Computed values

m-HfO₂, interstitial iridium atom (Irᵢ), overall spin moment 1 μB when the defect charge is 0, 0 μB when it is -1, metastable arrangement when it is -1 / DFT-HSE06 (remark: one charge is never the lowest (negative U); the host also self-traps holes; such values missed their lab check) / emission width at 0 K (hole capture at charge -1): 0.49 eV